Within B3LYP-D4/C-PCM, the third transition state in the aqueous cleavage of the Si-O bond of Si-OH at a corner of the cage Si4O6, whose other corners bear H (a cluster model of SiO2) by HF (3 further explicit waters, etchant at 1 mol/L, associative path; at this point: Si-O breaks) is found to have a distance between the central Si and the leaving O of 2.530 angstrom and a magnitude of the imaginary frequency ν‡ of 78 1/cm.

the second transition state in the aqueous cleavage of the Si-O bond of Si(OH)3-OPO(OH)2 (a cluster model of phosphosilicate glass) by HF with H3PO4 (3 further explicit waters, etchant at 1 mol/L, its parts already together, associative path; at this point: Si-O breaks) was studied in B3LYP-D4/C-PCM, where its distance between the central Si and the leaving O equals 2.195 angstrom and its magnitude of the imaginary frequency ν‡ equals 139 1/cm.

the fourth transition state in the aqueous cleavage of the Si-O bond of SiF3-OTi(OH)3 (a cluster model of a silicate of Ti) by F⁻ (3 further explicit waters, etchant at 1 mol/L, associative path; at this point: Si-O breaks) was studied in B3LYP-D4/C-PCM, where its distance between the central Si and the leaving O equals 2.747 angstrom and its magnitude of the imaginary frequency ν‡ equals 70 1/cm.

the second transition state in the aqueous cleavage of the Si-O bond of Si(CH3)(OH)2-OSiH3 (a cluster model of a low-k organosilicate) by H3PO4 (2 further explicit waters, etchant at 1 mol/L, associative path; at this point: Si-O breaks and 3 H transfers) was studied in B3LYP-D4/C-PCM, where its distance between the central Si and the leaving O equals 1.931 angstrom and its magnitude of the imaginary frequency ν‡ equals 457 1/cm.

the third intermediate in the aqueous cleavage of the Si-O bond of SiF3-OAl(OH)3⁻ (a cluster model of a silicate of Al) by OH⁻ (3 further explicit waters, etchant at 1 mol/L, associative path; at this point: adduct) was studied in B3LYP-D4/C-PCM (remark: continuum solvation is poor at so high a charge), where its distance between the central Si and the leaving O equals 1.776 angstrom.

the fourth transition state in the aqueous cleavage of the Si-O bond of SiF3-OAl(OH)2(H2O) (a cluster model of a silicate of Al) by HF2⁻ (3 further explicit waters, etchant at 1 mol/L, associative path; at this point: Si-O breaks) was studied in B3LYP-D4/C-PCM, where its distance between the central Si and the leaving O equals 3.066 angstrom and its magnitude of the imaginary frequency ν‡ equals 70 1/cm.

the first transition state in the aqueous cleavage of the Si-O bond of Si(OH)3-OSi(NH2)3 (a cluster model of silicon oxynitride) by OH⁻ (3 further explicit waters, etchant at 1 mol/L, associative path; at this point: Si-O forms) was studied in B3LYP-D4/C-PCM, where its distance between the central Si and the leaving O equals 1.626 angstrom, its magnitude of the imaginary frequency ν‡ equals 218 1/cm, its Si···O distance for the bond being formed equals 2.378 angstrom and its angle between the forming bond and the leaving-group bond equals 83 degrees.

the second intermediate in the aqueous cleavage of the Si-O bond of SiF3-OSiH3 (a cluster model of SiO2) by F⁻ (1 further explicit water, etchant at 1 mol/L, associative path; at this point: adduct) was studied in B3LYP-D4/C-PCM, where its distance between the central Si and the leaving O equals 1.696 angstrom.

Within B3LYP-D4/C-PCM, the second transition state in the aqueous cleavage of the Si-O bond of Si(OH)3-OH by OH⁻ (2 further explicit waters, etchant at 1 mol/L, associative path; at this point: Si-O breaks) is found to have a distance between the central Si and the leaving O of 2.354 angstrom and a magnitude of the imaginary frequency ν‡ of 201 1/cm.

Within ωB97X-D3(BJ), the product complex of the vapor-phase ligand exchange Ni(C5H7O2)2 + SiCl4 → Ni(C5H7O2)Cl + SiCl3OC(CH3)(CHC(CH3)(O)) (triplet; acac: acetylacetonate) is found to have a r(Si–O) for the bond made in the reaction of 1.70 angstrom and a Mayer bond order (MBO) of the Si–O bond created during the reaction of 1.78.

the second intermediate in the aqueous cleavage of the Si-O bond of Si(OH)3-OB(OH)3⁻ (a cluster model of borosilicate glass) by H3PO4 with H3O⁺ (3 further explicit waters, etchant at 1 mol/L, its parts already together, associative path; at this point: adduct) was studied in B3LYP-D4/C-PCM, where its distance between the central Si and the leaving O equals 1.974 angstrom.

Within B3LYP-D4/C-PCM, the intermediate (INT) along the aqueous-phase pathway for Si–O bond breaking by the OH⁻ anion in the Si(OSiH3)F2-OSiH3 cluster model of SiO2 (no further explicit waters, etchant at 1 mol/L, associative path; at this point: adduct) is found to have a distance between the central Si and the leaving O of 1.671 angstrom.

the second intermediate in the aqueous cleavage of the Si-O bond of Si(OSiH3)2(CH3)-OSiH3 (a cluster model of a low-k organosilicate) by HF with H3O⁺ (3 further explicit waters, etchant at 1 mol/L, its parts already together, associative path; at this point: adduct) was studied in B3LYP-D4/C-PCM, where its distance between the central Si and the leaving O equals 2.025 angstrom, its internuclear separation R(Si–F) of the new bond equals 1.731 angstrom and its entering group–reaction centre–leaving group bond angle equals 175 degrees.

the fourth transition state in the aqueous cleavage of the Si-O bond of Si(OH)F2-OSi(OH)3 (a cluster model of SiO2) by F⁻ with NH4⁺ (3 further explicit waters, etchant at 1 mol/L, its parts already together, associative path; at this point: Si-O breaks) was studied in B3LYP-D4/C-PCM, where its distance between the central Si and the leaving O equals 2.147 angstrom and its magnitude of the imaginary frequency ν‡ equals 32 1/cm.

the intermediate in the aqueous cleavage of the Si-O bond of SiH(CH3)2-OSiH3 (a cluster model of a silylated oxide or low-k film) by HF2⁻ (3 further explicit waters, etchant at 1 mol/L, associative path; at this point: adduct) was studied in B3LYP-D4/C-PCM, where its distance between the central Si and the leaving O equals 1.996 angstrom, its internuclear separation R(Si–F) of the new bond equals 1.792 angstrom and its entering group–reaction centre–leaving group bond angle equals 173 degrees.

the second transition state in the aqueous cleavage of the Si-O bond of SiH2(GeH3)-OH (a cluster model of SiGe) by OH⁻ (3 further explicit waters, etchant at 1 mol/L, associative path; at this point: Si-O breaks and H transfer) was studied in B3LYP-D4/C-PCM, where its distance between the central Si and the leaving O equals 2.671 angstrom and its magnitude of the imaginary frequency ν‡ equals 56 1/cm.